Compound	Space group	Case	Method	Remark	Result
La3NbO7	Cmcm, orthorhombic	+2.4% shear deformation between [001] and [100]	DFT-PBEsol	-	strain energy 2.407 meV per atom; stress in shear 2.194 GPa
HfFeAl5	P4/mmm	-3.6% biaxial strain in the (110) plane	rMS-RPBEl	-	strain energy 32.15 meV per atom; avg. in-plane stress (+ = tension) -9.002 GPa
Cs3Ag2I	P4/mmm, tetragonal	+1.5% uniaxial deformation along [100]	DFT-PBEsol	-	strain energy 0.395 meV per atom; tension-positive uniaxial stress 0.222 GPa
A15 V3Ge	-	+2.25% shear deformation between [001] and [110]	PET-OMat-S (machine-learned potential)	-	strain energy 1.152 meV per atom; stress in shear 1.208 GPa
Cd2SnPbPAs3	P1, triclinic	+2% isotropic strain within the (001) plane	DFT-PBEsol	-	strain energy 4.145 meV per atom; avg. in-plane stress (+ = tension) 1.217 GPa
TaMn2Ga	P4/mmm, tetragonal	+3.6% (001) biaxial strain, out-of-plane dimension fixed	rMS-RPBEl	doubtful	strain energy 53.58 meV per atom; avg. in-plane stress (+ = tension) 3.088 GPa
β-moly disilicide	P6222, hexagonal	+0.8% isotropic strain within the (10-10) plane	DFT-r2SCAN	-	strain energy 2.645 meV per atom; avg. in-plane stress (+ = tension) 4.070 GPa
L12-ordered Fe3Pt	-	+1% isotropic strain within the (111) plane	DFT-r2SCAN	doubtful	strain energy -5.083 meV per atom
ordered Mg0.2Cd0.8S0.6Te0.4	R3m, rhombohedral	-3% uniaxial deformation along [0001]	DFT-r2SCAN	-	strain energy 5.064 meV per atom; tension-positive uniaxial stress -1.732 GPa
C14H18Ag2Cl4N2	C2/m, monoclinic	+3% isotropic strain within the (001) plane	r2SCAN+D3(BJ)	-	strain energy 1.539 meV per atom; avg. in-plane stress (+ = tension) 0.673 GPa
In2SnS	I-42d	+3% biaxial strain in the (001) plane	GAM	-	strain energy 7.191 meV per atom; avg. in-plane stress (+ = tension) 1.090 GPa
B19 TiAu	Pmma	-0.75% uniaxial strain along [010]	PET-OMat-S (machine-learned potential)	-	strain energy 0.158 meV per atom; tension-positive uniaxial stress -0.387 GPa